Calculated properties

1. a-SiO2 slab with 4.1 surface OH per nm², Mo(CO)6 adsorbed on a full inhibitor layer of pivalic acid (bound by tBuCOOH + OH* → C5H9O2* + H2O; 2.8 per nm²), cell footprint 1.45 nm²: transition-state theory on HSE06-D3(BJ)//r2SCAN+rVV10 (remark: not checked against measurements; one patch of a glass that a learned potential made; the slab has a lower form; with estimated vibrations) kB T² d ln k_des/dT for molecular desorption at 250 °C 0.46 eV, decadic logarithm of the molecular desorption rate constant in s⁻¹ at 150 °C 10.9, decadic logarithm of the molecular desorption rate constant in s⁻¹ at 250 °C 12.0, decadic logarithm of the molecular desorption rate constant in s⁻¹ at 350 °C 12.7
2. clean W(110) surface, WOCl4 adsorbed on a full inhibitor layer of butanethiol (bound by BuSH → C4H9* + S* + ½ H2; 2.7 per nm²), less one molecule per cell,, cell footprint 1.48 nm²: transition-state theory on rev-vdW-DF2//r2SCAN+rVV10 (remark: not checked against measurements; with estimated vibrations) kB T² d ln k_des/dT for molecular desorption at 400 °C 3.43 eV, decadic logarithm of the molecular desorption rate constant in s⁻¹ at 250 °C -15.4, decadic logarithm of the molecular desorption rate constant in s⁻¹ at 400 °C -8.0, decadic logarithm of the molecular desorption rate constant in s⁻¹ at 550 °C -3.3
3. clean Mo(110) surface, MoO2Br2 adsorbed on a full inhibitor layer of acetylacetone (enol) (bound by Hacac → C5H7O2* + ½ H2; 3.3 per nm²), cell footprint 1.54 nm²: transition-state theory on optB88-vdW//r2SCAN+rVV10 (remark: not checked against measurements; it binds more strongly between the inhibitors; rates may be too high at low temperature; the adsorbed precursor is ionized, so this holds only at about one per cell; with estimated vibrations) kB T² d ln k_des/dT for molecular desorption at 400 °C 0.73 eV, decadic logarithm of the molecular desorption rate constant in s⁻¹ at 250 °C 9.9, decadic logarithm of the molecular desorption rate constant in s⁻¹ at 400 °C 11.5, decadic logarithm of the molecular desorption rate constant in s⁻¹ at 550 °C 12.5
4. amorphous TiO2 with 4.1 OH per nm², tricarbonyl(trimethylenemethane)ruthenium adsorbed on a full inhibitor layer of bis(dimethylamino)dimethylsilane (bound by SiMe2(NMe2)2 + H* → SiC4H12N* + C2H7N; 2.0 per nm²), less one molecule per cell,, 1.46 nm² cell: transition-state theory on HSE06-D3(BJ)//r2SCAN+rVV10 (remark: not checked against measurements; one patch of a glass that a learned potential made; with estimated vibrations) kB T² d ln k_des/dT for molecular desorption at 250 °C 0.77 eV, decadic logarithm of the molecular desorption rate constant in s⁻¹ at 150 °C 8.3, decadic logarithm of the molecular desorption rate constant in s⁻¹ at 250 °C 10.1, decadic logarithm of the molecular desorption rate constant in s⁻¹ at 350 °C 11.3
5. amorphous Si3N4 with surface densities of 4.3 NH2 and 4.3 NH per nm², bis(ethylcyclopentadienyl)ruthenium adsorbed on a full inhibitor layer of dichlorodimethylsilane (bound by SiMe2Cl2 + H* → SiC2H6Cl* + HCl; 2.6 per nm²), cell footprint 1.16 nm²: transition-state theory on ωB97M-V//r2SCAN+rVV10 (remark: not checked against measurements; one patch of a glass that a learned potential made; the slab has a lower form; with estimated vibrations) kB T² d ln k_des/dT for molecular desorption at 250 °C 0.84 eV, decadic logarithm of the molecular desorption rate constant in s⁻¹ at 150 °C 8.2, decadic logarithm of the molecular desorption rate constant in s⁻¹ at 250 °C 10.1, decadic logarithm of the molecular desorption rate constant in s⁻¹ at 350 °C 11.4
6. a-WO3 with 4.1 OH/nm² (W native oxide model), bis(2,4-dimethylpentadienyl)ruthenium adsorbed, cell footprint 1.46 nm²: transition-state theory on HSE06-D3(BJ)//r2SCAN+rVV10 (remark: not checked against measurements; one patch of a glass that a learned potential made) kB T² d ln k_des/dT for molecular desorption at 250 °C 1.10 eV, decadic logarithm of the molecular desorption rate constant in s⁻¹ at 150 °C 4.8, decadic logarithm of the molecular desorption rate constant in s⁻¹ at 250 °C 7.3, decadic logarithm of the molecular desorption rate constant in s⁻¹ at 350 °C 9.0, decadic logarithm of the molecular desorption rate constant in s⁻¹ at 450 °C 10.2
7. a-Ta2O5 slab with 4.7 surface OH per nm², bis(ethylcyclopentadienyl)ruthenium adsorbed on a full inhibitor layer of acetylacetone (enol) (bound by Hacac + OH* → C5H7O2* + H2O; 3.1 per nm²), cell footprint 1.27 nm²: transition-state theory on optB88-vdW//r2SCAN+rVV10 (remark: not checked against measurements; crowded by its periodic images; one patch of a glass that a learned potential made; the slab has a lower form; with estimated vibrations) kB T² d ln k_des/dT for molecular desorption at 250 °C 1.07 eV, decadic logarithm of the molecular desorption rate constant in s⁻¹ at 150 °C 5.5, decadic logarithm of the molecular desorption rate constant in s⁻¹ at 250 °C 8.0, decadic logarithm of the molecular desorption rate constant in s⁻¹ at 350 °C 9.6
8. clean TiN(100), HfCl4 adsorbed on a full inhibitor layer of 3-hexyne (bound by hexyne → C6H9* + ½ H2; 2.8 per nm²), less one molecule per cell,, cell footprint 1.78 nm²: transition-state theory on optB88-vdW//r2SCAN+rVV10 (remark: not checked against measurements; its electronic state is in doubt; with estimated vibrations) kB T² d ln k_des/dT for molecular desorption at 250 °C 1.77 eV, decadic logarithm of the molecular desorption rate constant in s⁻¹ at 150 °C -3.1, decadic logarithm of the molecular desorption rate constant in s⁻¹ at 250 °C 0.9, decadic logarithm of the molecular desorption rate constant in s⁻¹ at 350 °C 3.6
9. hydroxylated rutile SnO2(110), with 4.7 terminal OH and 4.7 bridging OH per nm², (dimethylamino)trimethylsilane adsorbed, 1.29 nm² cell: transition-state theory on r2SCAN+rVV10 (remark: not checked against measurements; a lower, reacted state exists; sensitive to the slab's thickness) kB T² d ln k_des/dT for molecular desorption at 250 °C 0.69 eV, log10 of the prefactor of molecular desorption in s⁻¹ at 250 °C 17.7, decadic logarithm of the molecular desorption rate constant in s⁻¹ at 150 °C 9.5, decadic logarithm of the molecular desorption rate constant in s⁻¹ at 250 °C 11.1, decadic logarithm of the molecular desorption rate constant in s⁻¹ at 350 °C 12.2, decadic logarithm of the molecular desorption rate constant in s⁻¹ at 450 °C 12.9
10. a-HfO2 slab with 6.7 surface OH per nm², tetrakis(tert-butoxo)hafnium adsorbed on a full inhibitor layer of bis(dimethylamino)dimethylsilane (bound by SiMe2(NMe2)2 + H* → SiC4H12N* + C2H7N; 1.7 per nm²), cell footprint 1.19 nm²: transition-state theory on ωB97M-V//r2SCAN+rVV10 (remark: not checked against measurements; crowded by its periodic images; one patch of a glass that a learned potential made; with estimated vibrations) kB T² d ln k_des/dT for molecular desorption at 250 °C 1.26 eV, decadic logarithm of the molecular desorption rate constant in s⁻¹ at 150 °C 5.8, decadic logarithm of the molecular desorption rate constant in s⁻¹ at 250 °C 8.7, decadic logarithm of the molecular desorption rate constant in s⁻¹ at 350 °C 10.6
11. amorphous Al2O3 with 7.2 OH per nm², tetrakis(dimethylamido)hafnium adsorbed on a full inhibitor layer of (dimethylamino)trimethylsilane (bound by SiMe3(NMe2) + H* → SiC3H9* + C2H7N; 2.7 per nm²), less one molecule per cell,, 1.11 nm² cell: transition-state theory on HSE06-D3(BJ)//r2SCAN+rVV10 (remark: not checked against measurements; one patch of a glass that a learned potential made; the slab has a lower form; with estimated vibrations) kB T² d ln k_des/dT for molecular desorption at 250 °C 1.03 eV, decadic logarithm of the molecular desorption rate constant in s⁻¹ at 150 °C 6.8, decadic logarithm of the molecular desorption rate constant in s⁻¹ at 250 °C 9.2, decadic logarithm of the molecular desorption rate constant in s⁻¹ at 350 °C 10.8
12. clean Ru(0001) surface, butyl(dimethylamino)dimethylsilane adsorbed, cell footprint 1.01 nm²: transition-state theory on r2SCAN+rVV10 (remark: crowded by its periodic images) kB T² d ln k_des/dT for molecular desorption at 250 °C 1.82 eV, log10 of the prefactor of molecular desorption in s⁻¹ at 250 °C 20.2, decadic logarithm of the molecular desorption rate constant in s⁻¹ at 150 °C -1.5, decadic logarithm of the molecular desorption rate constant in s⁻¹ at 250 °C 2.7, decadic logarithm of the molecular desorption rate constant in s⁻¹ at 350 °C 5.5, decadic logarithm of the molecular desorption rate constant in s⁻¹ at 450 °C 7.5